{"compound": "amorphous In-Zn-O with In:Zn = 1:2", "system": "In atom (bonded to 5 O; 2.75 Å from the defect) at an O vacancy (charge +2; the missing O was bonded to 1 In and 3 Zn; nearest metals Zn at 2.5 Å, In at 2.8 Å, Zn at 2.9 Å, Zn at 3.0 Å and Zn at 3.1 Å)", "method": "HSE06 on r2SCAN geometries", "remark": "such values missed their lab check, which had only other elements; a learned potential made the glass; the sign means little, as η is near 1", "quadrupole coupling C_Q of ¹¹⁵In [MHz]": 201}
{"compound": "amorphous In-Zn oxide (In:Zn = 1:1)", "system": "In atom (bonded to 5 O and 1 H; to 6 O without the defect; 2.13 Å from the defect) at an O vacancy holding one H (charge +1; as H on metal; the missing O was bonded to 2 In and 2 Zn; nearest metals Zn at 1.9 Å, In at 2.1 Å, In at 2.2 Å, Zn at 2.3 Å and Zn at 3.0 Å)", "method": "HSE06 on r2SCAN geometries", "remark": "such values missed their lab check, which had only other elements; a learned potential made the glass; the sign means little, as η is near 1", "quadrupole coupling C_Q of ¹¹⁵In [MHz]": 154}
{"compound": "amorphous In-Zn-O with In:Zn = 5:1", "system": "In atom (bonded to 6 O; 2.67 Å from the defect) at interstitial H (charge +1; as a hydroxyl; nearest metals In at 2.6 Å, In at 2.7 Å, In at 2.8 Å, In at 2.9 Å and In at 3.1 Å)", "method": "LAK on r2SCAN geometries", "remark": "such values missed their lab check, which had only other elements; a learned potential made the glass", "quadrupole coupling C_Q of ¹¹⁵In [MHz]": -83}
{"compound": "amorphous In-Zn-O with In:Zn = 2:1", "system": "In atom (bonded to 6 O at 2.07 to 2.31 Å), quenched sample no. 5, free of defects", "method": "HSE06 on r2SCAN geometries", "remark": "such values missed their lab check, which had only other elements; a learned potential made the glass", "quadrupole coupling C_Q of ¹¹⁵In [MHz]": -166}
{"compound": "amorphous In-Ga-O with In:Ga = 1:2", "system": "In atom (bonded to 5 O; 2.74 Å from the defect) at an O vacancy with one H 3.4 Å away (charge +1; as H on metal; the missing O was bonded to 1 In and 3 Ga; the metals nearest to the vacant site are Ga at 1.8 Å, Ga at 2.0 Å, Ga at 2.2 Å, In at 2.7 Å and Ga at 3.3 Å)", "method": "HSE06 on r2SCAN geometries", "remark": "such values missed their lab check, which had only other elements; a learned potential made the glass", "quadrupole coupling C_Q of ¹¹⁵In [MHz]": 263}
{"compound": "a-In–Ga–Zn–O with cation ratio In:Ga:Zn = 2:1:2", "system": "In atom (bonded to 4 O and 1 H; to 4 O without the defect; 2.07 Å from the defect) at interstitial H (charge -1; as H on metal; nearest metals Zn at 1.6 Å, In at 2.1 Å, In at 2.6 Å, In at 3.0 Å and In at 3.4 Å)", "method": "HSE06 on r2SCAN geometries", "remark": "such values missed their lab check, which had only other elements; a learned potential made the glass; usually not the lowest form at this charge; the sign means little, as η is near 1", "quadrupole coupling C_Q of ¹¹⁵In [MHz]": 185}
{"compound": "a-In–Ga–Zn–O with cation ratio In:Ga:Zn = 1:2:1", "system": "In atom (bonded to 6 O; 2.66 Å from the defect) at interstitial H (charge -1; as a hydroxyl; nearest metals Zn at 2.3 Å, Ga at 2.6 Å, In at 2.7 Å, In at 2.7 Å and In at 2.8 Å)", "method": "LAK on r2SCAN geometries", "remark": "such values missed their lab check, which had only other elements; a learned potential made the glass; metals trap two of the electrons, and in HSE06 such forms are almost never as stable as charge +1; includes a lasting rearrangement of the glass", "quadrupole coupling C_Q of ¹¹⁵In [MHz]": -265}
{"compound": "a-In–Ga–Zn–O with cation ratio In:Ga:Zn = 2:1:3", "system": "In atom (bonded to 5 O; 2.61 Å from the defect) at an O vacancy with two H 3.6 and 3.9 Å away (charge +2; as one H on metal and a hydroxyl; the missing O was bonded to 1 In and 3 Zn; the metals nearest to the vacant site are Zn at 1.7 Å, Zn at 2.2 Å, Zn at 2.2 Å, In at 2.5 Å and Zn at 3.0 Å)", "method": "LAK on r2SCAN geometries", "remark": "such values missed their lab check, which had only other elements; a learned potential made the glass", "quadrupole coupling C_Q of ¹¹⁵In [MHz]": -219}
{"compound": "a-In–Ga–Zn–O with cation ratio In:Ga:Zn = 10:1:1", "system": "In atom (bonded to 6 O at 2.10 to 2.41 Å), quenched sample no. 5, free of defects", "method": "DFT-r2SCAN", "remark": "such values missed their lab check, which had only other elements; a learned potential made the glass", "quadrupole coupling C_Q of ¹¹⁵In [MHz]": 228, "field-gradient asymmetry η": 0.31}
{"compound": "a-In–Ga–Zn–O with cation ratio In:Ga:Zn = 3:2:1", "system": "In atom (bonded to 6 O; 3.33 Å from the defect) at an O vacancy holding one H (charge -1; as H on metal; the missing O was bonded to 2 In and 2 Ga; nearest metals Ga at 1.6 Å, Ga at 1.7 Å, In at 2.5 Å, In at 2.9 Å and In at 3.5 Å)", "method": "HSE06 on r2SCAN geometries", "remark": "such values missed their lab check, which had only other elements; a learned potential made the glass; metals trap two of the electrons, and in HSE06 such forms are almost never as stable as charge +1; includes a lasting rearrangement of the glass", "quadrupole coupling C_Q of ¹¹⁵In [MHz]": 176}
{"compound": "amorphous In-Ga-O with In:Ga = 2:1", "system": "In atom (bonded to 6 O at 2.11 to 2.39 Å), quenched sample no. 8, free of defects", "method": "DFT-r2SCAN", "remark": "such values missed their lab check, which had only other elements; a learned potential made the glass", "quadrupole coupling C_Q of ¹¹⁵In [MHz]": -214, "field-gradient asymmetry η": 0.23}
{"compound": "In2O3 (amorphous)", "system": "In atom (bonded to 6 O; 3.47 Å from the defect) at an O vacancy holding one H (charge +1; as H on metal; the missing O was bonded to 4 In; nearest metals In at 2.0 Å, In at 2.1 Å, In at 2.2 Å, In at 2.9 Å and In at 3.5 Å)", "method": "HSE06 on r2SCAN geometries", "remark": "such values missed their lab check, which had only other elements; a learned potential made the glass", "quadrupole coupling C_Q of ¹¹⁵In [MHz]": 330}
{"compound": "a-In–Ga–Zn–O with cation ratio In:Ga:Zn = 3:1:1", "system": "In atom (bonded to 6 O at 2.13 to 2.24 Å), quenched sample no. 6, free of defects", "method": "HSE06 on r2SCAN geometries", "remark": "such values missed their lab check, which had only other elements; a learned potential made the glass", "quadrupole coupling C_Q of ¹¹⁵In [MHz]": 152}
{"compound": "a-In–Ga–Zn–O with cation ratio In:Ga:Zn = 1:4:1", "system": "In atom (bonded to 5 O at 2.09 to 2.17 Å), quenched sample no. 5, free of defects", "method": "HSE06 on r2SCAN geometries", "remark": "such values missed their lab check, which had only other elements; a learned potential made the glass", "quadrupole coupling C_Q of ¹¹⁵In [MHz]": 267}
{"compound": "a-In–Ga–Zn–O with cation ratio In:Ga:Zn = 4:1:1", "system": "In atom (bonded to 6 O at 2.06 to 2.54 Å), quenched sample no. 5, free of defects", "method": "HSE06 on r2SCAN geometries", "remark": "such values missed their lab check, which had only other elements; a learned potential made the glass", "quadrupole coupling C_Q of ¹¹⁵In [MHz]": -194}
{"compound": "a-In–Ga–Zn–O with cation ratio In:Ga:Zn = 2:3:1", "system": "In atom (bonded to 6 O; 2.57 Å from the defect) at interstitial H (charge -1; as a hydroxyl; nearest metals Zn at 2.3 Å, Zn at 2.4 Å, In at 2.6 Å, Ga at 2.6 Å and Ga at 2.7 Å)", "method": "HSE06 on r2SCAN geometries", "remark": "such values missed their lab check, which had only other elements; a learned potential made the glass; metals trap two of the electrons, and in HSE06 such forms are almost never as stable as charge +1; includes a lasting rearrangement of the glass", "quadrupole coupling C_Q of ¹¹⁵In [MHz]": -122}
{"compound": "amorphous In-Zn-O with In:Zn = 1:3", "system": "In atom (bonded to 5 O; 3.13 Å from the defect) at interstitial H (charge -1; as H on metal; nearest metals Zn at 1.6 Å, Zn at 1.7 Å, In at 3.0 Å, Zn at 3.0 Å and In at 3.1 Å)", "method": "DFT-r2SCAN", "remark": "such values missed their lab check, which had only other elements; a learned potential made the glass; the structure isn't a minimum in HSE06; usually not the lowest form at this charge", "quadrupole coupling C_Q of ¹¹⁵In [MHz]": -177, "field-gradient asymmetry η": 0.81}
{"compound": "a-In–Ga–Zn–O with cation ratio In:Ga:Zn = 5:1:6", "system": "In atom (with a share of the trapped electrons; neighbours O at 2.14, 2.19, 2.23 and 2.35 Å; nearest metal Zn at 2.53 Å; 2.51 Å from the defect) at interstitial H (charge -1; as a hydroxyl; nearest metals Zn at 2.3 Å, Zn at 2.4 Å, Zn at 2.5 Å, In at 2.5 Å and Zn at 2.8 Å)", "method": "DFT-r2SCAN", "remark": "such values missed their lab check, which had only other elements; a learned potential made the glass; it may ionize in a larger cell; metals trap two of the electrons, and in HSE06 such forms are almost never as stable as charge +1", "quadrupole coupling C_Q of ¹¹⁵In [MHz]": -370, "field-gradient asymmetry η": 0.72}
{"compound": "amorphous In-Ga-O with In:Ga = 3:1", "system": "In atom (bonded to 5 O at 2.02 to 2.27 Å), quenched sample no. 6, free of defects", "method": "HSE06 on r2SCAN geometries", "remark": "such values missed their lab check, which had only other elements; a learned potential made the glass", "quadrupole coupling C_Q of ¹¹⁵In [MHz]": -303}
{"compound": "InGaZnO4 (amorphous)", "system": "In atom (bonded to 5 O; 3.20 Å from the defect) at an O vacancy with one H 2.2 Å away (charge -1; as H on metal; the missing O was bonded to 1 In, 1 Ga and 1 Zn; the metals nearest to the vacant site are In at 1.6 Å, Ga at 1.7 Å, Zn at 2.5 Å, Zn at 2.7 Å and Ga at 3.7 Å)", "method": "LAK on r2SCAN geometries", "remark": "such values missed their lab check, which had only other elements; a learned potential made the glass; metals trap two of the electrons, and in HSE06 such forms are almost never as stable as charge +1", "quadrupole coupling C_Q of ¹¹⁵In [MHz]": -222}